Computed values

bare Al(111) surface, ordered monolayer of the sulfonic acid C4H10O3S (R-SO3H → RSO3* + ½ H2, R = butyl), 4.15 molecules per nm², 2 per cell | BEEF-vdW on rev-vdW-DF2 geometries (remark: this kind of calculation missed its lab check; such changes were mostly too negative; a thicker slab binds a little more weakly) | ΔΦ -0.82 eV
EtOH adsorbed on 4H-SiC(000-1), with one H on each top C atom, coverage 1.02 per nm², intact | r2SCAN+rVV10 | shortest non-bonded adsorbate H to surface H distance 2.04 Å
a-Ga2O3, Ga atom (bonded to 5 O at 1.84 to 2.24 Å), defect-free, quenched sample 5 | LAK on r2SCAN geometries (remark: such values missed their lab check; a learned potential made the glass) | ⁷¹Ga C_Q -19.1 MHz
Mn substituting for Si at the (103)[010] symmetric tilt grain boundary in C11b MoSi2, one solute atom per 0.99 nm² | DFT-r2SCAN (remark: not checked against measurements) | solute binding energy at the most stable site relative to a substitutional site in bulk MoSi2, negative if bound -1.44 eV
OH-terminated amorphous Al2O3 (7.2 OH nm⁻²), C atom (in a molecule with no bond to the surface; bonded to 2 H and 2 C; one of 2 alike) of intact adsorbed tricarbonyl(1,3-cyclohexadiene)ruthenium, coverage 0.90 per nm² | HSE06 ΔSCF on r2SCAN+rVV10 geometries (remark: its lab check passed, but had no case like this; one small patch, and a learned potential made the glass; the surface is metastable, as it has a lower form) | EB(C 1s) (adsorbate-free surface E_vac = 0, calibrated to one experimental line) 289.95 eV
amorphous Si3N4 with 4.3 NH2 and 4.3 NH per nm², etch step (*N)2(*NH)SiF + HF(g) + NH3(g) → (*N)2SiF2 + *NH2 + NH3(g) (HF breaking the Si-N back bond (to *NH), with NH3 as the proton's relay), at the Si that starts bonded to F at 1.61, N at 1.70, N at 1.78 and N at 1.82 Å, whose 1.70 Å bond breaks, 1.16 nm² cell | r2SCAN+rVV10 (remark: not checked against measurements; its edge-sharing tetrahedra may be unusually reactive; one patch of a glass that a learned potential made; one site of one small amorphous model; other bonds change too; the surface is metastable, as it has a lower form) | reaction energy from separated reactants to separated products 1.15 eV | reaction energy from separated reactants to adsorbed products 1.01 eV | desorption energy E_des of the volatile product 0.14 eV
Si-Si bond cleavage in SiH(OSiH3)(SiH3)-SiH3 (a cluster model of the native oxide on silicon) by NH2O⁻ in aqueous solution, 3 further explicit waters, etchant at 1 mol/L, associative path | PBE0-D3(BJ)/SMD//B3LYP-D4 (remark: this method missed its lab check; the change with temperature is unreliable) | common logarithm of the transition-state theory (TST) rate per bond per second in 1 molar etchant at 80 °C 4.2
H at the Σ9 (114)[1-10] symmetric tilt grain boundary in fcc Rh, interstitial, 0.82 solute atoms per nm² | DFT-r2SCAN | d_min(H-Rh) 1.82 Å | q_Bader(H solute) -0.12 e | change in grain boundary normal expansion with respect to the clean boundary 0.01 Å
an O vacancy near the interface of amorphous Al2O3 on amorphous SiO2, 0.9 Å into the amorphous SiO2 from interface 1, total charge 0, reaction: Si-Si + HF → Si-F + H-Si | DFT-r2SCAN (remark: one path at one site in one model; only H's modes are counted; not checked against measurements) | ZPE correction to the forward barrier (H) -0.144 eV | zero-point energy of the transition state minus that of the reactant state, with deuterium -0.102 eV | zero-point correction to the reverse barrier with hydrogen -0.105 eV | zero-point contribution to the barrier of the back reaction with deuterium -0.074 eV | change in reaction energy due to zero-point energy, for hydrogen -0.039 eV | ΔE_ZPE (reaction, D) -0.027 eV
solid La(C5Me5)2(C5HMe4) (C5HMe4 has SMILES Cc1c(C)c(C)[cH-]c1C), molecular crystal, space group P-1, 4 formula units per primitive cell, hypothetical packing copied from the Dy analogue | r2SCAN+rVV10//rev-vdW-DF2 (remark: the same calculation in rev-vdW-DF2 missed its lab check on differences between like compounds) | sublimation energy at 0 K without ZPE 155.6 kJ/mol | Δ_subH at 298 K (approximated by static Δ_subE − 2RT) 150.6 kJ/mol
monoclinic ZrO2 [P21/c], N on O's site, on the O site with 4 Zr neighbours at a mean 2.21 Å, net spin 1 μB at charge 0 and 0 μB at charge -1, in a metastable form at charge 0 | DFT-HSE06 (remark: one charge is never the lowest (negative U)) | acceptor ionization energy (0/−) 1.44 eV | E_CBM - E(0/−) 3.85 eV
Si2CN4 [Aea2], vanadium substituting for Si | DFT-HSE06 | dNN(V–N) at q = +1 1.76 Å | off-center distance of the V dopant, charge state +1 0.02 Å | dNN(V–N) at q = 0 1.83 Å | off-center distance of the V dopant, charge state 0 0.12 Å | dNN(V–N) at q = -1 1.90 Å | off-center distance of the V dopant, charge state -1 0.22 Å
short-circuited RhAl(001)/Zn0.67Mg0.33O(0001)/RhAl(001) capacitor with a wurtzite film and Rh-terminated electrodes, 8 cation planes thick, ordered alloy with zigzag chains of the rarer cation, CsCl-type RhAl strained to fit the film, abrupt single-domain model | r2SCAN+rVV10 (remark: not checked against measurements) | average out-of-plane polar off-centering of cations relative to anions in the bulk 0.61 Å
a-InZnO (In:Zn = 1:5), hydroxyl's O at interstitial H (charge +1) | HSE06 ΔSCF on r2SCAN geometries (remark: a learned potential made the glass; without the cell's charged background, about 0.2 eV higher per unit of positive charge; some sites include a lasting rearrangement of the glass) | O 1s BE shift vs. the defect-free film's O mean (average of 27 sites) 1.52 eV | O 1s BE shift vs. the defect-free film's O mean (lowest of 27 sites) 0.79 eV | XPS binding-energy shift of O 1s from the oxygen average in the defect-free film (highest value among 27 sites) 2.57 eV | O 1s XPS binding energy shift from the oxygen average of the defect-free film, mean of the 6 sites coordinated to 1 In and 2 Zn 1.57 eV | O 1s BE shift vs. the defect-free film's O mean (average of the 19 sites with 3 Zn as bonded neighbors) 1.56 eV
aqueous cleavage of the Si-As bond of SiH2(OH)-AsH2 (a cluster model of arsenic-doped silicon) by OH⁻ with N(CH3)4⁺, 3 further explicit waters, etchant at 1 mol/L, its parts already together, associative path | ωB97M-V/SMD//B3LYP-D4 (remark: this method missed its lab check) | relative Gibbs energy of the pre-reactive complex (25 °C, separated reactants as zero) -22.1 kJ/mol | relative Gibbs energy of TS1 (Si-O bond forming and H transfer, 25 °C, separated reactants taken as zero) 37.8 kJ/mol | free-energy difference at 25 °C (first intermediate, an adduct, minus separated reactants) -8.1 kJ/mol | Gibbs free energy of the second intermediate (bond cleaved, new group on the central atom) relative to the separated reactants at 25 °C -44.9 kJ/mol | Gibbs free energy of TS3 (H transfer) relative to the separated reactants at 25 °C -31.1 kJ/mol | G_rel of the product complex (25 °C, reference: infinitely separated reactants) -79.5 kJ/mol
adsorbate-free hexagonal La2O3(0001), C atom (in C4F3; bonded to 2 C, and to La of the surface) of reacted hexafluorobutadiene (split into 3 × F (on La) and C4F3 (on La and O)), coverage 0.83 per nm² | PBEsol ΔSCF on r2SCAN+rVV10 geometries (remark: its lab check passed, but had no case like this; other products may be lower; a little less sure, as it converged slowly) | EB(C 1s) (adsorbate-free surface E_vac = 0, calibrated to one experimental line) 289.21 eV
lone Ag adatom on stepped Pt(111) at the B step (triangular microfacet) | transition-state theory on r2SCAN+rVV10 with PBEsol's prefactor (remark: this method missed its lab check on barriers; the slab's magnetism may be an artefact) | terrace hopping rate per path at 25 °C 2.2e+10 s⁻¹ | terrace hopping rate per path at 100 °C 5.2e+10 s⁻¹
shorted metal-ferroelectric-metal structure of Pca2_1 HfO2(111) with Ru(0001) as top and bottom electrodes, 6 cation planes thick, hcp Ru strained to fit the film, abrupt single-domain model, polarization counted from cubic fluorite, with 1/2 N added for each outermost cation at its top interface | PBEsol with a finer k-mesh on r2SCAN+rVV10 geometries (remark: not checked against measurements) | Eup − E_down per unit area -0.41 J/m²
amorphous In-Ga-Zn oxide (In:Ga:Zn = 1:1:2), O atom (of those within 4 Å) whose 1s level changes most at an O vacancy (charge 0) | LAK with a full core hole on r2SCAN geometries (remark: such values missed their lab check; a learned potential made the glass; some sites may ionize in a larger cell; some sites aren't minima in HSE06; some sites include a lasting rearrangement of the glass) | mean O K-edge absorption onset over 32 sites (cross-section threshold 0.25 Mb, 1 eV broadening, calibrated to the measured ZnO peak) 531.83 eV | O K-edge XANES onset energy (minimum across 32 sites, 0.25 Mb cross-section criterion, 1 eV broadening, energy scale aligned with the measured ZnO peak) 530.74 eV | upper end of the range of oxygen K-edge onsets across 32 sites (defined at 0.25 Mb, 1 eV spectral broadening, energy axis calibrated with the measured ZnO peak) 532.65 eV | standard deviation (1σ) of the O K-edge absorption onset over 32 sites 0.44 eV | ⟨E_onset⟩ of O K-edge XAS over the 4 sites bound to 2 Ga and 1 Zn (σ = 0.25 Mb, 1 eV smearing, energy scale set by the measured ZnO peak) 532.20 eV | ⟨E_onset⟩ of O K-edge XAS over the 3 sites bound to 1 Ga and 3 Zn (σ = 0.25 Mb, 1 eV smearing, energy scale set by the measured ZnO peak) 532.27 eV
m-HfO2, interstitial H atom paired with Sc substituting for Hf (H_i–Sc_Hf), charge +1, spin 1/2, about C1 symmetry, nucleus: Sc with 7 O at 2.10 to 2.27 Å and 1 H at 2.27 Å, part of the defect, 2.27 Å from the atom with the most spin | r2SCAN on HSE06 geometries | spin-up minus spin-down electron count in the atom's Voronoi cell -0.010 electrons
OH-terminated α-cristobalite SiO2(101), 4.9 single SiOH/nm², reaction O-HfCl3* + AcOH → O-HfCl2(OAc)* + HCl (co-reactant's ligand exchange; following O-H* + HfCl4 → O-HfCl3* + HCl; the grafted Hf is bonded to one O and one OH of the surface), 1.63 nm² cell | r2SCAN+rVV10 | ZPE shift of the initial-state adsorption energy (before reaction) 0.04 eV | ZPE(separated products) − ZPE(separated reactants) -0.13 eV
TiSi2 [Cmcm], dissolved Ge, rich limits set by the pure elements or spontaneous vacancies, ignoring other compounds | DFT-r2SCAN (remark: this method missed its lab check) | equilibrium activation energy Q for diffusion via Si vacancies in the Ti-rich limit, measured from its lowest-energy site 0.86 eV | activation energy for Si-vacancy-mediated diffusion at equilibrium under Si-rich conditions, referenced to the most stable site 1.57 eV
a-InGaZnO4 obtained at a quenching rate of 270 K ps⁻¹, O atom (bonded to 1 In, 1 Ga and 1 Zn; to 2 In and 1 Ga without the defect; 2.22 Å from the defect) at an O vacancy with one H 4.6 Å away (charge +1; as H on metal; the missing O was bonded to 1 In and 3 Zn; the metals nearest to the vacant site are Zn at 1.9 Å, Zn at 2.3 Å, In at 2.6 Å, Zn at 2.9 Å and Ga at 3.2 Å) | LAK on r2SCAN geometries (remark: such values missed their lab check; a learned potential made the glass; includes a lasting rearrangement of the glass) | ¹⁷O NMR quadrupolar coupling parameter C_Q 3.60 MHz
O2* dissociation to 2 O* on CH3/Ru(0001) at a coverage of 5.9 CH3/nm², 1.02 nm² cell | harmonic transition-state theory on optB88-vdW//rev-vdW-DF2 (remark: the same calculation in rev-vdW-DF2 missed its lab check on clean surfaces' barriers) | log₁₀(k_−1/s⁻¹), reverse step, per site with θ = 1 for each reacting adsorbate, T = 300 °C -16.0